crystal	symmetry	case	method	calculated ε(lowest unoccupied) − ε(highest occupied) [eV]
In3P2As	P3m1	Ge_P defect (site 1 of 2), with 25% germanium	r²SCANh	0.000